| Formula | Symmetry | Case | Method | Remark | Result | lab value |
|---|---|---|---|---|---|---|
| Zn$_6$RuCa$_2$ | P-3m1, No. 164 | (0001)-oriented surface, 5.8 Å film | r²SCAN+SOC | - | WF 3.85 eV | - |
| MnRb$_2$I$_6$ | Fm-3m, No. 225 | - | r2SCAN | - | elastic modulus C$_{44}$ 7.56 GPa; largest atomic spin magnetic moment 3.696 μB | - |
| GaRu$_3$Ti$_2$ | P-3m1, No. 164 | - | LDA | - | density of states N(E) averaged over approximately E$_F$ ± 0.4 eV 0.579 states/eV per atom | - |
| Zn$_6$W | Fm-3m, No. 225 | - | HSE06 | doubtful | density of states N(E) averaged over approximately E$_F$ ± 0.4 eV 0.413 states/eV per atom | - |
| SnSeS | - | 2D form | HSE06@PBE | - | calculated bandgap energy 1.58 eV | - |
| Al$_3$Ga$_3$As$_4$Sb$_2$ | P3m1, No. 156 | $\mathrm{Ga_{Al}}$[0] center (site 3 of 3), 48-atom cell | BEEF-vdW | - | calculated occupied-unoccupied gap 0.000 eV | - |
| AuAgFr$_2$Cl$_6$ | I4/mmm, No. 139 | (1 0 0)-oriented surface, 7.2 Å film | HSE06 | - | calculated bandgap energy 2.52 eV | - |
| Mg3CdPdPtCu6 | R3m | - | r2SCAN | - | formation energy -0.28 eV atom⁻¹ | - |
| Hf$_3$S$_2$SeTe$_3$ | R3, No. 146 | - | HSE06+D3(BJ) | - | calculated lowest direct bandgap 1.226 eV | - |
| hexagonal mercury monoxide | - | $\mathrm{Ge_{O}}$ center, 1 in 12 | LAK | doubtful: it includes the strain energy of another functional's geometry | substitutional energy 2.69 eV | - |
| GaRuSr$_2$N | P4/mmm, No. 123 | $\mathrm{Vac_{Sr}}$[0] center, 30-atom cell | r2SCAN | - | density of states N(E) averaged over approximately E$_F$ ± 0.4 eV 0.468 states/eV per atom | - |
| MoSi2-type AlAu$_2$ | I4/mmm, No. 139 | $\mathrm{Mg_{Al}}$ center, 1 in 9 | HSEsol | - | density of states N(E) averaged over approximately E$_F$ ± 0.4 eV 0.206 states/eV per atom | - |
| Al2Ge2O7 | P21/m | In substituting for Ge (site 1 of 2), 1 in 8 | r2SCAN | - | cell spin magnetic moment 1 μB; largest atomic spin magnetic moment 0.433 μB | - |
| hexagonal GaInO$_3$ | - | - | HSE06 | - | calculated widest gap in the density of states around E$_F$ 3.304 eV; calculated occupied-unoccupied gap 3.304 eV | GaInO3 (β-Ga2O3 type, C2/m): band gap = 3.3 eV (approximate) |
| CdGeTeO$_6$ | P312, No. 149 | $\mathrm{N_{O}}$ center, 1 in 18 | SCAN+rVV10 | - | cell spin magnetic moment 1 μB; largest atomic spin magnetic moment 0.632 μB | - |
| Ge$_2$SbS$_3$ | P-1, No. 2 | $\mathrm{Vac_{Sb}}$[0] center, 36-atom cell | r²SCAN+rVV10 | - | density of states N(E) averaged over approximately E$_F$ ± 0.4 eV 0.198 states/eV per atom | - |